Formula & Space group & Case & observed & Theory & Remark & Result \\
\hline
tetragonal Zr3V2Zn & P4/mmm, no. 123 & at the lattice parameters of Zr3Ti2Zn & - & PBEsol & - & lowest optical phonon at the zone centre (negative if imaginary) 40.28 cm⁻¹ \\
tetragonal niobium tetrafluoride & I4/mmm, no. 139 & uniaxial strain ε = +2% along [100] & - & vdW-DF2 & - & density of states within about 0.2 eV of the Fermi level 0.507 states/eV per atom; energy relative to the unstrained cell 3.412 meV/atom; uniaxial stress, positive in tension 4.570 GPa \\
orthorhombic NiAu2CuSn2 & Immm, no. 71 & uniaxial strain ε = +2.25% along [001] & - & PET-OMat-S (machine-learned potential) & - & volume 18.3 Å³/atom \\
trigonal SrH2CdO2Cl2 & P3m1, no. 156 & - & - & MACE-MPA-0 (machine-learned potential) & without LO-TO splitting & top optical phonon 3645 cm-1 \\
cubic Sr2Sn & Fm-3m, no. 225 & - & - & PBEsol & - & bulk modulus 27 GPa \\
trigonal In2BNAs2 & P3m1, no. 156 & - & - & r2SCAN & without LO-TO splitting & top optical phonon 972 cm-1 \\
tetragonal Ga2NAs & P-4m2, no. 115 & at the lattice parameters of Ga2NP & - & SevenNet-l3i5+D3(BJ) (machine-learned potential) & - & lowest optical phonon at the zone centre (negative if imaginary) 58.37 cm⁻¹ \\
monoclinic CuHg2GaTe3S & Cm, no. 8 & - & - & HSEsol & - & calculated band gap 0.64 eV \\
Mg2ZrRh4Ge & P4/mmm & - & - & PBEsol & - & lowest optical phonon at the zone centre (negative if imaginary) 113.4 cm⁻¹; resistivity from phonons at 300 K (in the basal plane) 16.28 μΩ cm; resistivity from phonons at 300 K (along c) 13.74 μΩ cm; electron-phonon coupling constant λ 0.155; electrons' mean free path at 300 K 21.05 nm \\
rhombohedral CoNi2Mn & R-3m, no. 166 & - & - & rev-vdW-DF2 & doubtful: it includes the strain energy of another functional's geometry & energy of formation 0.11 eV/atom \\
rhombohedral ordered CaCd0.5Zn0.5Se2 & R3m, no. 160 & - & - & HSE06 & - & volume 30.6 Å³/atom \\
rhombohedral BaTiO3 & R3m & +1.6% biaxial strain in the (11-20) plane & unstrained BaTiO3 (trigonal perovskite, R3m): static permittivity = 500 (173 to 203 K, approximate, below 100 MHz) & PBEsol & doubtful: two programs disagree under PBEsol & static permittivity 40.7 \\
Al4P2AsSb & R3m & - & - & HSE06 & - & calculated smallest direct gap 1.414 eV \\
orthorhombic HfNb2Mo3 & Amm2, no. 38 & - & - & r2SCAN & - & phonon-limited resistivity at 300 K 14.8 μΩ cm \\
hexagonal BaCdOSe & P63mc, no. 186 & ε_biax = -0.75% in the (0001) plane & - & LDA & - & lowest optical phonon at the zone centre (negative if imaginary) 44.36 cm⁻¹; mean electronic relative permittivity 5.746; long-wavelength refractive index (mean over directions) 2.397; birefringence (extraordinary less ordinary index) -0.278 \\
L12 Pt3Ni & Pm-3m, no. 221 & - & - & r2SCAN+rVV10 & doubtful: the run may have ended in a false, metastable or unconverged electronic or spin state & density of states within about 0.2 eV of the Fermi level 1.346 states/eV per atom; mean Fermi velocity 3.205 10⁵ m/s; spin polarisation near the Fermi level -47.28 %; largest spin moment on one atom 0.999 μB \\
monoclinic barium bismuthate & C2/m, no. 12 & ε_biax = +2% in the (001) plane & - & PBEsol & - & density of states within about 0.2 eV of the Fermi level 0.060 states/eV per atom; energy relative to the unstrained cell 6.789 meV/atom; mean in-plane stress, positive in tension 3.284 GPa \\
BaTaO3 & Pm-3m & - & - & PET-OMAD-S (machine-learned potential) & - & volume 13.5 Å³/atom \\
monoclinic C4Nb5Mo3 & Cm, no. 8 & - & - & HSE06 & - & volume 13.2 Å³/atom \\
SrCa2Zn2P4 & C2/m & - & - & r2SCAN50 & doubtful: it includes the strain energy of another functional's geometry & energy of mixing from Sr3Zn2P4 and Ca3Zn2P4 in the C2/m structure 26.39 meV/atom \\
Ti2NbFe2Pd & I4/mmm & - & - & GAM & - & density of states within about 0.4 eV of the Fermi level 0.908 states/eV per atom \\
rhombohedral Ba2LaRuO6 & R-3, no. 148 & - & - & HSE06 & not the ground state & lattice constant a 6.061 Å; lattice constant c 14.64 Å; density 6.532 g/cm³; mean distance to the nearest neighbour 2.153 Å; mean distance from Ba to its 9 nearest neighbours 2.936 Å \\
trigonal MnSeTe & P3m1, no. 156 & - & - & LDA & - & calculated band gap 0.00 eV \\
tetragonal Na2ZnSiTe4 & I-4, no. 82 & - & - & AK13 & - & mean electronic relative permittivity 4.931; long-wavelength refractive index (mean over directions) 2.220 \\